subsurface interstitial F under the Rh(100) surface, the most weakly bound atom of an adsorbed layer of 10.4 F atoms/nm² (6 per cell), with the others left on the surface, most stable site up to 2.15 Å deep / BEEF-vdW on rescaled rev-vdW-DF2 geometries (remark: the same calculation in rev-vdW-DF2 missed its lab check on pure metals; metastable, as a structure with another adatom moved lies lower) / energy relative to adsorbed F 2.32 eV
subsurface interstitial F under the Si-terminated C49-TiSi2(021) surface, axes a < c < b, the most weakly bound atom of an adsorbed layer of 4.9 F atoms/nm² (4 per cell), with the others left on the surface, most stable site up to 2.37 Å deep / BEEF-vdW on rescaled rev-vdW-DF2 geometries (remark: the same calculation in rev-vdW-DF2 missed its lab check on pure metals; the real surface would probably be partly covered by its own adatoms; metastable, as a structure with a displaced host atom lies over 1 eV lower) / energy relative to adsorbed F 4.06 eV
subsurface interstitial F under the Ni-terminated δ-Ni2Si(100) surface, axes b < a < c, the most weakly bound atom of an adsorbed layer of 5.7 F atoms/nm² (3 per cell), with the others left on the surface, most stable site 2.15 to 4.3 Å deep / rev-vdW-DF2 (remark: this method missed its lab check on pure metals; metastable, as a structure with a displaced host atom lies over 1 eV lower) / energy relative to adsorbed F 4.26 eV